First-principles data

crystal	symmetry	functional	incompressibility [GPa]
tetragonal Pt6AgAuZn4	No. 139	PET-OMat-S (machine-learned potential)	169
monoclinic BaMgAg2Au3	No. 5	MACE-MPA-0 (machine-learned potential)	64